Computed values

Q: What does r²SCAN+rVV10//rev-vdW-DF2 give for CH3N(ad) → CH3(ad) + N(ad) on β-Mo2N(001) (Mo/N-terminated) (remark: the same calculation in rev-vdW-DF2 missed its lab check)?
A: The activation barrier relative to the adsorbed reactant is 1.02 eV.

Q: What does r²SCAN+rVV10//rev-vdW-DF2 give for RuO3(OH)* → RuO4* + H* on Ru(10-15) (remark: the same calculation in rev-vdW-DF2 missed its lab check)?
A: The activation barrier relative to the adsorbed reactant is 1.08 eV.

Q: What does rev-vdW-DF2 give for CH3C(O)NC* dissociation into CH3CO* and CN* on Rh(111) (remark: this method missed its lab check)?
A: The activation barrier relative to the adsorbed reactant is 1.03 eV.

Q: What does optB88-vdW//rev-vdW-DF2 give for CHCCHCCH(ads) → CHCCH(ads) + CHC(ads) on PtSi(011) with Si termination, axes b < a < c (remark: the same calculation in rev-vdW-DF2 missed its lab check; a much lower path may exist)?
A: The activation barrier relative to the adsorbed reactant is 2.24 eV.